Simulation summary

Task: estimate the DFT-r2SCAN result for Dy2Fe2Si2C [C2/m].
Answer: net magnetic moment excluding 4f moments 0.00 μB per formula unit

Task: estimate the DFT-r2SCAN result for PmScNpO6 [P-31c, no. 163].
Answer: net magnetic moment excluding 4f moments 1 μB per formula unit and magnetization excluding 4f moments 0.090 T